Rb2Li2Cd2SeS3 (C2) by rMS-RPBEl => energy of mixing from RbLiCdS2 and RbLiCdSe2 in the I-4m2 structure 2.211 meV/atom